Simulation summary

harmonic transition-state theory on RPBE//rev-vdW-DF2 gives cyclo[C(CHC)CCHCHCH]* + O* → cyclo[C(CHC)CCCHCH]* + OH* on Ru(0001) a log10(k_f/s⁻¹) at 200 °C, per site at unit coverages of -3.9, a log10(k_f/s⁻¹) at 300 °C, per site at unit coverages of -1.0, a log10(k_f/s⁻¹) at 400 °C, per site at unit coverages of 1.1 and a 300 °C reverse rate constant per site at unit coverages, log10(k/s⁻¹) of 5.4.
DFT (r2SCAN) predicts that Mg at the Cu(111)/β-Si3N4(0001) coincidence interface (energetically preferred interstitial site, solute coverage of one atom per 0.50 nm², surface unit cells matched 9:1, relative rotation 0°, -0.3% and -0.3% strain on Si3N4) (remark: not checked against measurements; an idealized interface, with no sites tried inside the Si3N4) has a ΔE_seg (bulk Cu substitutional reference, negative = exothermic segregation) of -0.50 eV.
optB88-vdW//rev-vdW-DF2 predicts that SiHBr* dissociation into SiBr* and H* on the Si-terminated C49-TiSi2(021) surface (a < c < b) (remark: not checked against measurements) has a ΔE_r (each adsorbed species calculated separately) of -0.37 eV.
a mean-field microkinetic model on rev-vdW-DF2 (worse than guessing on published processes) predicts that the Rh(η4-C4H6)Cp/purge/N2H4/purge sequence for thermal ALD of Rh on Rh(111) (doses: 10 Pa for 2 s then 100 Pa for 10 s, with 5 s purges) (remark: this model missed its lab check; the precursor already loosens a ligand as it lands; the model has no sink for the precursor's carbon, so any that stays limits growth; rests on which adsorbates are assumed to crowd each other; the precursor may go on decomposing, so the real window may end far lower; the film may be impure) has a T_low of the atomic layer deposition window, scanned from 50 to 400 °C of 350 °C.
HISS gives an O vacancy near the a-Al2O3/c-In2O3(001) (bixbyite) interface (0.0 Å into the bixbyite In2O3 from interface 1, at a site bonded to 1 Al + 2 In) (remark: one site in one model; not converged with the cell's size; the same calculation in HSE06 missed its lab check) an effective correlation energy U (negative for negative-U behavior), charge state +1 of -0.75 eV.
LAK + Boltzmann transport with a constant relaxation time gives Ca2Pd2In (space group C2/c) (r2SCAN-relaxed structure, b < c < a) (remark: the same calculation in r2SCAN missed its lab check on Hall coefficients for a constant mean free path; the mean Hall coefficient's sign depends on the scattering that is assumed) a low-field ordinary Hall constant at 295 K, averaged over field directions (positive if hole-like) of -2.99 ×10⁻¹⁰ m³/C.
r2SCAN+rVV10 gives isolated Ag atom on a suspended pristine 1T-SnS2 monolayer (adsorption site, 48-atom periodic sheet) (remark: the spin state depends on the k-mesh) an ε_HOMO relative to E_vac on the atom's side of -5.04 eV and an ε_LUMO relative to E_vac on the atom's side of -4.92 eV.
r2SCAN+rVV10 gives the band of the Si-N stretch of NH2 bonded to Hf and Si (mixed with the motion of the slab's own bonds; one mode per cell) at the reacting site after the step N-H* + Hf(NEtMe)4 → N-Hf(NEtMe)3* + HNEtMe on α-cristobalite SiO2(101) surface with 4.9 NH2/nm² (in-plane cell area of 1.6 nm²) (remark: one of several forms of this termination; the product may have lower forms) an average interatomic distance in the bonds that stretch of 1.756 Å and a Cartesian spring constant between the bonded atoms along the internuclear axis of 16.0 eV/Å².
PBE0-D3(BJ)/SMD//B3LYP-D4 with 12 explicit outer waters predicts that the deprotonation of [VO(OH)2(H2O)2] to [VO(OH)3(H2O)]⁻ and H⁺ in aqueous solution (remark: the same calculation in ωB97M-V/SMD missed its lab check; the method's mean absolute error on like measurements is 2.2 log units) has an ionisation constant pKa at 25 °C of 6.2.
RPBE//rev-vdW-DF2 gives the loss of one F atom from adsorbed CF3 to the Cu(111) surface, leaving CF2* and F* (remark: not checked against measurements) a ΔE_r (each adsorbed species calculated separately) of 0.44 eV.
r2SCAN+rVV10//rev-vdW-DF2 gives Ir(acac)3(s) (molecular solid, P21/c, 4 f.u. per primitive cell, assumed isostructural with the chromium analogue) (remark: the same calculation in rev-vdW-DF2 missed its lab check on differences between like compounds; melting and decomposition are ignored) a decimal logarithm of the saturated vapour pressure in Pa at 25 °C of -7.1, a decimal logarithm of the saturated vapour pressure in Pa at 125 °C of -0.6, a decimal logarithm of the saturated vapour pressure in Pa at 175 °C of 1.6, a decimal logarithm of the saturated vapour pressure in Pa at 225 °C of 3.3 and an equilibrium sublimation temperature at p = 1 Torr of 463 K.
HSE06 on r2SCAN geometries predicts that a Ga atom (bonded to 4 O; 2.58 Å from the defect) at an O vacancy (charge +2; the missing O was bonded to 2 In and 2 Ga; nearest metals In at 2.2 Å, Ga at 2.4 Å, In at 2.5 Å, Ga at 2.6 Å and Ga at 3.4 Å) in a-In-Ga-O (cation ratio In:Ga = 3:1) (remark: such values missed their lab check; a learned potential made the glass; includes a lasting rearrangement of the glass) has a ⁷¹Ga quadrupolar coupling constant C_Q of 23.3 MHz.
transition-state theory on HSE06-D3(BJ)//r2SCAN+rVV10 gives the reaction SiMe2(nBu)(NMe2) → SiMe2(nBu)* + NMe2* (SiMe2(nBu)(NMe2) = butyl(dimethylamino)dimethylsilane) on amorphous Al2O3 with 7.2 OH per nm² (2.22 nm² cell, gas at 10 Pa) (remark: r2SCAN+rVV10 missed its lab check on sticking probabilities; one patch of a glass that a learned potential made; the product can fall back, so it assumes a further step that takes 1 s; the slab has a lower form; with estimated vibrations) a lg(r_net / s⁻¹) per site, competing pathways excluded, T = 150 °C of -19.1, a lg(r_net / s⁻¹) per site, competing pathways excluded, T = 250 °C of -18.8, a lg(r_net / s⁻¹) per site, competing pathways excluded, T = 350 °C of -18.6 and a lg(r_net / s⁻¹) per site, competing pathways excluded, T = 450 °C of -18.5.
DFT (PBEsol) predicts that 6-atom Ti nanocluster on adsorbate-free beta-Mo2N(001) (lowest-energy geometry found, no chemical reaction with the support) (remark: the same calculation in r2SCAN+rVV10 missed its lab check; rests on an intact structure that is metastable against reacting with the surface) has an average adatom–adatom binding energy per atom of the cluster, isolated-adatom reference (positive = attractive) of 0.59 eV, an energy to remove one atom from the cluster as an isolated adatom of 0.86 eV, a formation energy per atom with respect to bulk metal of 0.10 eV, an average energy per atom needed to remove all atoms of the cluster from the surface to vacuum as free atoms of 5.73 eV, a dissociation energy into adsorbed 4-atom and 2-atom clusters of 0.85 eV and a dissociation energy into adsorbed 3-atom and 3-atom clusters of 1.38 eV.
r2SCAN+rVV10 gives the reaction Hf(NMe2)4 → HfC8H24N4(H)* (in which the surface's O-H bond parts, with what it took from the surface in brackets; Hf(NMe2)4 = tetrakis(dimethylamido)hafnium) at a full inhibitor layer of aniline (bound by aniline + OH* → C6H6N* + H2O; 4.2 per nm²) on amorphous HfO2 surface bearing 6.7 OH groups per nm² (A = 1.19 nm² per cell) (remark: one patch of a glass that a learned potential made) a TS bond length of the reacting N–H pair of 1.38 Å and a TS bond length of the reacting O–H pair of 1.20 Å.
ωB97X-D3(BJ) gives the protonolysis reaction TiCl4 + (CH3)2NNH2 → Ti(CH3N(CH3)NH)Cl3 + HCl in the gas phase a ΔS of reaction at 1 bar and 298 K of -18.0 J/(mol K) and a change in zero-point energy on reaction of -13.1 kJ/mol.
rev-vdW-DF2//r2SCAN+rVV10 predicts that the reaction Zr* + CH3OH(g) → Zr(OCH3)* + H* (on O) at a top Zr atom (originally bonded to 6 O) on clean monoclinic ZrO2(-111) surface (surface area of 1.33 nm² per cell) (remark: not checked against measurements) has a reaction energy of the ligand's uptake of -1.53 eV.
ωB97X-D3(BJ) predicts that gaseous RuMe4⁺ (doublet, cation of: tetramethylruthenium) has a zero-point energy E_ZP of 3.903 eV.
HSE06 on r2SCAN geometries gives an O atom (bonded to 3 Ga; 2.51 Å from the defect) at an O vacancy holding two H (charge 0; as two H on metals; the missing O was bonded to 3 Ga; nearest metals Ga at 1.6 Å, Ga at 1.8 Å, Ga at 2.7 Å, Ga at 2.8 Å and Ga at 3.4 Å) in amorphous Ga2O3 (a-Ga2O3) (remark: such values missed their lab check; a learned potential made the glass) a nuclear quadrupole coupling constant C_Q of ¹⁷O of 4.57 MHz.
r2SCAN+rVV10 predicts that the reaction Si-CH3 + NH3 → Si-NH2 + CH4 of one molecule with one Si-CH3 bond in methyl-terminated OSG (SiCOH) with Me/Si ≈ 0.33 (Si30C10O55H30 cell) (at one 1.83 Å bond picked for a low product, with the attacked Si bonded to 3 O and 1 C, and the leaving C to 3 H and 1 Si at angles of 109°, 112° and 113° to the bond, at the transition state) (remark: the glass is a bond-switching model) has a Bader effective charge of the Si being attacked of 3.17 e, a q_Bader(leaving C) of -0.49 e, a Bader charge on the N atom of the molecule of -1.51 e and a Bader charge on the transferred H atom of 0.42 e.
LC-ωPBE-D3(BJ)/SMD//B3LYP-D4 predicts that the SiF3-OSi(OH)3 + HF2⁻ + NH4⁺ reaction (aqueous, Si-O cleavage, SiO2 cluster model) (1 M pre-complexed etchant, +3 explicit H2O, associative route) (remark: this method missed its lab check; in ωB97M-V/SMD it lies below a neighboring minimum, so is no barrier from that side) has a TS3 free energy referenced to the free reactants (H transfer, 25 °C) of -27.3 kJ/mol.
optB86b-vdW on r2SCAN geometries predicts that dissolved Mn in CuAl2 (space group I4/mcm) (rich limits set by the pure elements or spontaneous vacancies, ignoring other compounds) (remark: the same calculation in r2SCAN missed its lab check; this route is in doubt) has an equilibrium activation energy for diffusion by the Al vacancy mechanism, relative to its most stable site (Cu-rich limit) of 1.83 eV and an equilibrium E_a for Al-vacancy-assisted diffusion from the ground-state site, Al-rich of 2.78 eV.
ωB97M-V//ωB97X-D3(BJ) gives the gas-phase dissociative electron attachment e⁻ + SnMeCl3 → SnCl3 + CH3⁻ (remark: not checked against measurements) a thermodynamic energy threshold E_thr at 0 K of 2.86 eV.
DFT (r2SCAN) predicts that substitutional F_O in a TiN(111)/o-Hf0.5Zr0.5O2/TiN(111) stack (1.1 Å from the outermost electrode layer at interface 1, site with 3 Ti + 1 Zr nearest neighbours, areal density 6.3×10¹³ cm⁻²) (remark: one site in one model; includes another atom's leaving its site; not checked against measurements) has a defect formation energy at the electrode Fermi level, referenced to F2 and O2 molecules of 0.71 eV.